rVV10 predicts that Sn substituting for Sb in ScGeSbTe4 (space group R3m) (1 in 4) has a substitution energy E_sub of -0.6 eV.
PBEsol gives a Pb-on-Ga substitution in InGaN2 (space group I-42d, #122) (1 of 8 replaced) a substitution energy E_sub of 3.3 eV.
PET-OMat-S (machine-learned potential) predicts that Se substituting for S in Hf2S (space group P63/mmc) (1 in 8) has a substitution energy E_sub of 0.8 eV.
PBE predicts that a N-on-S substitution in zinc-blende CdS (1 of 16 replaced) (remark: doubtful) has a substitution energy E_sub of 3.9 eV.
PBE gives a S-on-P substitution (site 2 of 4) in Al6P4AsSb (space group Cm, #8) (1 of 12 replaced) (remark: doubtful: it includes the strain energy of another functional's geometry) a substitution energy E_sub of 0.5 eV.
PBEsol predicts that a Br-on-Se substitution (site 2 of 6) in a sheet of Zr3HfSe8 (1 of 24 replaced) (remark: doubtful) has a substitution energy E_sub of 0.2 eV.
PBE predicts that a Mo-on-Al substitution in Al3Ir (space group P63/mmc, #194) (1 of 36 replaced) has a substitution energy E_sub of -0.1 eV.
PET-OMat-S+D3(BJ) (machine-learned potential) gives a Bi-on-Ti substitution in ZrTiO4 (space group I-4m2, #119) (biaxial ε_∥ = -1% on (001), doping level 1/5) a substitution energy E_sub of 6.9 eV.
r2SCAN predicts that a Sc-on-Y substitution in YPtSb (space group F-43m, #216) (1 of 8 replaced) (remark: doubtful: it includes the strain energy of another functional's geometry) has a substitution energy E_sub of 0.3 eV.
PET-OMat-S (machine-learned potential) gives a Fe-on-Pt substitution in Pt2Si (space group I4/mmm, #139) (1 of 16 replaced) a substitution energy E_sub of 0.7 eV.
r²SCAN+D3(BJ)-ATM gives a Bi-on-Ta substitution in TiTaCN (space group R3m, #160) (1 of 7 replaced) a substitution energy E_sub of 7.5 eV.
RPBE predicts that a Nb-on-Ti substitution in HfTiSi4 (space group F222, #22) (1 of 6 replaced) (remark: doubtful: it includes the strain energy of another functional's geometry) has a substitution energy E_sub of -0.2 eV.
PBE gives a Si-on-Ga substitution in a sheet of GaSe (+2% in-plane biaxial strain, 1 in 18 substituted) (remark: doubtful: it includes the strain energy of another functional's geometry) a substitution energy E_sub of 1.7 eV.
AM05 gives Se substituting for As in wurtzite AlAs (space group P63mc) (1 in 18) (remark: doubtful: it includes the strain energy of another functional's geometry) a substitution energy E_sub of 0.4 eV.
PET-OMat-S (machine-learned potential) predicts that a Zr-on-Sc substitution in ScCuSTe (space group Pmm2, #25) (1 of 8 replaced) has a substitution energy E_sub of 0.9 eV.
PET-OMat-S+D3(BJ) (machine-learned potential) predicts that Ga substituting for Ge in pyrochlore Y2Ge2O7 (space group Fd-3m) (1 in 8) has a substitution energy E_sub of 1.0 eV.